Computed values

LAK on r2SCAN geometries gives a hydroxyl's H at interstitial H (charge -1; with two electrons trapped on metals) in amorphous ternary oxide containing indium and gallium in a mole ratio of 1 to 5 (remark: such values missed their lab check, which had only other elements; a learned potential made the glass; some sites may ionize in a larger cell; some sites aren't minima in HSE06; most sites include a lasting rearrangement of the glass; most sites are probably less stable than at charge +1) a mean magnitude of the ²H quadrupolar coupling constant C_Q over 33 sites of 0.247 MHz, a min abs(C_Q) for ²H over 33 sites of 0.150 MHz, a maximum magnitude of the ²H quadrupolar coupling constant C_Q over 33 sites of 0.310 MHz, a standard deviation (1σ) of the magnitude of the ²H quadrupolar coupling constant C_Q over 33 sites of 0.041 MHz, a mean magnitude of the nuclear quadrupole coupling constant C_Q of ²H over the 11 sites whose O is bonded to 2 Ga of 0.238 MHz and a mean magnitude of the nuclear quadrupole coupling constant C_Q of ²H over the 4 sites whose O is bonded to 3 Ga of 0.267 MHz.
HSE06 on r2SCAN geometries predicts that a hydroxyl's H at interstitial H (charge +1) in a-In–Ga–Zn–O with cation ratio In:Ga:Zn = 5:1:6 (remark: such values missed their lab check, which had only other elements; a learned potential made the glass; some sites aren't minima in HSE06; some sites include a lasting rearrangement of the glass) has a mean magnitude of the ²H quadrupolar coupling constant C_Q over 30 sites of 0.241 MHz, a min abs(C_Q) for ²H over 30 sites of 0.128 MHz, a maximum magnitude of the ²H quadrupolar coupling constant C_Q over 30 sites of 0.306 MHz, a standard deviation (1σ) of the magnitude of the ²H quadrupolar coupling constant C_Q over 30 sites of 0.052 MHz, a mean abs(C_Q) for ²H over the 11 sites whose O is coordinated to 2 In + 1 Zn of 0.243 MHz and a mean magnitude of the nuclear quadrupole coupling constant C_Q of ²H over the 7 sites whose O is bonded to 3 In of 0.242 MHz.
r2SCAN meta-GGA predicts that a hydroxyl's H at interstitial H (charge -1; with two electrons trapped on metals) in a-In–Ga–Zn–O with cation ratio In:Ga:Zn = 10:1:1 (remark: such values missed their lab check, which had only other elements; a learned potential made the glass; most sites may ionize in a larger cell; some sites aren't minima in HSE06; most sites include a lasting rearrangement of the glass; most sites are probably less stable than at charge +1) has a mean magnitude of the ²H quadrupolar coupling constant C_Q over 30 sites of 0.244 MHz, a min abs(C_Q) for ²H over 30 sites of 0.155 MHz, a maximum magnitude of the ²H quadrupolar coupling constant C_Q over 30 sites of 0.291 MHz, a standard deviation (1σ) of the magnitude of the ²H quadrupolar coupling constant C_Q over 30 sites of 0.035 MHz, a mean magnitude of the nuclear quadrupole coupling constant C_Q of ²H over the 7 sites whose O is bonded to 2 In of 0.226 MHz and a mean abs(C_Q) for ²H over the 3 sites whose O is coordinated to 2 In + 1 Ga of 0.231 MHz.
r2SCAN meta-GGA gives an H on metal at an O vacancy holding one H (charge +1) in amorphous In-Zn oxide (In:Zn = 1:2) (remark: such values missed their lab check, which had only other elements; a learned potential made the glass; some sites include a lasting rearrangement of the glass) a mean magnitude of the ²H quadrupolar coupling constant C_Q over 21 sites of 0.047 MHz, a min abs(C_Q) for ²H over 21 sites of 0.028 MHz, a maximum magnitude of the ²H quadrupolar coupling constant C_Q over 21 sites of 0.064 MHz, a standard deviation (1σ) of the magnitude of the ²H quadrupolar coupling constant C_Q over 21 sites of 0.010 MHz, a ²H quadrupole coupling constant magnitude C_Q averaged over the 4 sites where the ²H bonds to 1 In and 1 Zn of 0.046 MHz and a ²H quadrupole coupling constant magnitude C_Q averaged over the 4 sites where the ²H bonds to 1 In and 2 Zn of 0.040 MHz.
LAK on r2SCAN geometries predicts that an H on metal at an O vacancy holding one H (charge +1) in amorphous ternary oxide containing indium and gallium in a mole ratio of 2 to 1 (remark: such values missed their lab check, which had only other elements; a learned potential made the glass; some sites aren't minima in HSE06; some sites include a lasting rearrangement of the glass) has a mean abs(C_Q) of ²H over 5 sites coordinated by 3 In of 0.038 MHz and a ²H quadrupole coupling constant magnitude C_Q averaged over the 8 sites where the ²H bonds to 1 In and 1 Ga of 0.064 MHz.
HSE06 on r2SCAN geometries gives an H on metal at an O vacancy holding two H (charge +2) in a-In–Ga–Zn–O with cation ratio In:Ga:Zn = 2:3:1 (remark: such values missed their lab check, which had only other elements; a learned potential made the glass; some sites include a lasting rearrangement of the glass) a mean magnitude of the ²H quadrupolar coupling constant C_Q over 8 sites of 0.076 MHz, a min abs(C_Q) for ²H over 8 sites of 0.063 MHz, a maximum magnitude of the ²H quadrupolar coupling constant C_Q over 8 sites of 0.104 MHz and a standard deviation (1σ) of the magnitude of the ²H quadrupolar coupling constant C_Q over 8 sites of 0.014 MHz.
r2SCAN meta-GGA gives a hydroxyl's H at interstitial H (charge -1; with two electrons trapped on metals) in amorphous ternary oxide containing gallium and zinc in a mole ratio of 1 to 1 (remark: such values missed their lab check, which had only other elements; a learned potential made the glass; some sites may ionize in a larger cell; most sites include a lasting rearrangement of the glass) a mean magnitude of the nuclear quadrupole coupling constant C_Q of ²H over the 6 sites whose O is bonded to 2 Zn of 0.264 MHz and a mean magnitude of the nuclear quadrupole coupling constant C_Q of ²H over the 6 sites whose O is bonded to 3 Zn of 0.206 MHz.
r2SCAN meta-GGA predicts that an H on metal at an O vacancy holding one H (charge -1; with two electrons trapped on metals) in a-In–Ga–Zn–O with cation ratio In:Ga:Zn = 4:2:3 (remark: such values missed their lab check, which had only other elements; a learned potential made the glass; most sites may ionize in a larger cell; some sites include a lasting rearrangement of the glass; most sites are probably less stable than at charge +1) has a mean magnitude of the ²H quadrupolar coupling constant C_Q over 23 sites of 0.059 MHz, a min abs(C_Q) for ²H over 23 sites of 0.026 MHz, a maximum magnitude of the ²H quadrupolar coupling constant C_Q over 23 sites of 0.088 MHz, a standard deviation (1σ) of the magnitude of the ²H quadrupolar coupling constant C_Q over 23 sites of 0.017 MHz, a mean abs(C_Q) of ²H over 3 sites coordinated by 1 Ga of 0.077 MHz and a ²H quadrupole coupling constant magnitude C_Q averaged over the 5 sites where the ²H bonds to 1 Ga and 1 Zn of 0.064 MHz.
HSE06 on r2SCAN geometries predicts that an H on metal at an O vacancy holding one H (charge +1) in a-In–Ga–Zn–O with cation ratio In:Ga:Zn = 2:1:2 (remark: such values missed their lab check, which had only other elements; a learned potential made the glass; some sites include a lasting rearrangement of the glass) has a mean abs(C_Q) of ²H over 3 sites coordinated by 2 Zn of 0.055 MHz.
r2SCAN meta-GGA predicts that an H on metal at interstitial H (charge -1) in amorphous ternary oxide containing indium and zinc in a mole ratio of 2 to 1 (remark: such values missed their lab check, which had only other elements; a learned potential made the glass; some sites may ionize in a larger cell; some sites aren't minima in HSE06; some sites include a lasting rearrangement of the glass; most sites probably have a lower form) has a mean magnitude of the ²H quadrupolar coupling constant C_Q over 33 sites of 0.053 MHz, a min abs(C_Q) for ²H over 33 sites of 0.019 MHz, a maximum magnitude of the ²H quadrupolar coupling constant C_Q over 33 sites of 0.084 MHz, a standard deviation (1σ) of the magnitude of the ²H quadrupolar coupling constant C_Q over 33 sites of 0.016 MHz, a mean abs(C_Q) of ²H over 13 sites coordinated by 2 In of 0.055 MHz and a ²H quadrupole coupling constant magnitude C_Q averaged over the 9 sites where the ²H bonds to 1 In and 1 Zn of 0.057 MHz.
r2SCAN meta-GGA gives an H on metal at an O vacancy holding two H (charge +2) in amorphous ternary oxide containing indium and zinc in a mole ratio of 1 to 5 (remark: such values missed their lab check, which had only other elements; a learned potential made the glass; some sites include a lasting rearrangement of the glass) a mean magnitude of the ²H quadrupolar coupling constant C_Q over 6 sites of 0.047 MHz, a min abs(C_Q) for ²H over 6 sites of 0.031 MHz, a maximum magnitude of the ²H quadrupolar coupling constant C_Q over 6 sites of 0.056 MHz and a standard deviation (1σ) of the magnitude of the ²H quadrupolar coupling constant C_Q over 6 sites of 0.009 MHz.
LAK on r2SCAN geometries gives a hydroxyl's H at interstitial H (charge +1) in a-In–Ga–Zn–O with cation ratio In:Ga:Zn = 1:3:6 (remark: such values missed their lab check, which had only other elements; a learned potential made the glass; some sites aren't minima in HSE06; some sites include a lasting rearrangement of the glass) a mean abs(C_Q) for ²H over the 3 sites whose O is coordinated to 1 In + 1 Zn of 0.259 MHz, a mean abs(C_Q) for ²H over the 6 sites whose O is coordinated to 1 In + 2 Zn of 0.216 MHz and a mean magnitude of the nuclear quadrupole coupling constant C_Q of ²H over the 8 sites whose O is bonded to 3 Zn of 0.213 MHz.